Calculated properties

a supported Cu_6 cluster on bare RuAl(110) (putative global minimum, unreacted with the surface) was studied in r²SCAN+rVV10 (remark: this method missed its lab check; the program warned about an electronic state; the slab's magnetism may be an artefact), where its energy gain per atom on clustering of isolated adatoms (positive if clustering is favourable) equals 0.41 eV, its ΔE for detaching one adatom to infinite separation on the surface equals 0.60 eV, its energy per metal atom referenced to the bulk phase of the metal equals 0.26 eV, its E_bind per atom, free-atom reference (positive = stable) equals 3.88 eV, its fragmentation energy, N → 4 + 2 atoms, both fragments adsorbed equals 0.86 eV and its fragmentation energy, N → 3 + 3 atoms, both fragments adsorbed equals 1.02 eV.

Within r²SCAN+rVV10, 4-atom Cu cluster on clean Ge(100), p(2×2) asymmetric-dimer reconstruction (putative global minimum, unreacted with the surface) (remark: this method missed its lab check; an atom lies within the surface; includes the cost of raising sunken adatoms to the surface) is found to have an energy gain per atom on clustering of isolated adatoms (positive if clustering is favourable) of 0.34 eV.

Within r²SCAN+rVV10, Ag3 cluster on freestanding monolayer MoS2 with one in 16 top S atoms missing (putative global minimum, unreacted with the surface) (remark: this method missed its lab check; each separated part has a vacancy of its own) is found to have an energy gain per atom on clustering of isolated adatoms (positive if clustering is favourable) of -0.48 eV and a ΔE for detaching one adatom to infinite separation on the surface of -0.04 eV.

a 2-atom W cluster on bare CoSi2(111), ending in a Si-Co-Si trilayer (lowest form found, unreacted with the surface) was studied in r²SCAN+rVV10 (remark: this method missed its lab check; rests on an intact structure that is metastable against reacting with the surface; the flat form isn't level), where its energy gain per atom on clustering of isolated adatoms (positive if clustering is favourable) equals -1.18 eV, its ΔE for detaching one adatom to infinite separation on the surface equals -2.35 eV, its energy per metal atom referenced to the bulk phase of the metal equals 1.79 eV and its E_bind per atom, free-atom reference (positive = stable) equals 6.56 eV.

a 2-atom Mo nucleus on low-cristobalite SiO2(101) carrying 4.9 Si-H surface species per nm² (putative global minimum, unreacted with the surface) was studied in rev-vdW-DF2 (remark: the same calculation in r2SCAN+rVV10 missed its lab check; rests on an intact structure that is metastable against reacting with the surface), where its energy gain per atom on clustering of isolated adatoms (positive if clustering is favourable) equals 2.18 eV, its ΔE for detaching one adatom to infinite separation on the surface equals 4.36 eV, its energy per metal atom referenced to the bulk phase of the metal equals 4.36 eV and its E_bind per atom, free-atom reference (positive = stable) equals 2.40 eV.

Within r²SCAN+rVV10, Ag3 cluster on Co(0001) (putative global minimum, unreacted with the surface) (remark: this method missed its lab check) is found to have an energy gain per atom on clustering of isolated adatoms (positive if clustering is favourable) of 0.13 eV, a ΔE for detaching one adatom to infinite separation on the surface of 0.26 eV, an energy per metal atom referenced to the bulk phase of the metal of 0.21 eV and an E_bind per atom, free-atom reference (positive = stable) of 2.96 eV.

Within rev-vdW-DF2, a supported Ru_4 cluster on bare GaN(10-10) (putative global minimum, unreacted with the surface) (remark: the same calculation in r2SCAN+rVV10 missed its lab check; a larger cell may hold a lower, longer shape) is found to have an energy gain per atom on clustering of isolated adatoms (positive if clustering is favourable) of 1.61 eV, a ΔE for detaching one adatom to infinite separation on the surface of 2.96 eV, an energy per metal atom referenced to the bulk phase of the metal of 2.24 eV, an E_bind per atom, free-atom reference (positive = stable) of 4.92 eV and a fragmentation energy, N → 2 + 2 atoms, both fragments adsorbed of 1.43 eV.

Within r²SCAN+rVV10, a 3-atom Mo cluster on monolayer WSe2 (lowest form found, unreacted with the surface) (remark: this method missed its lab check) is found to have an energy gain per atom on clustering of isolated adatoms (positive if clustering is favourable) of 1.46 eV, an energy per metal atom referenced to the bulk phase of the metal of 3.81 eV and an E_bind per atom, free-atom reference (positive = stable) of 2.18 eV.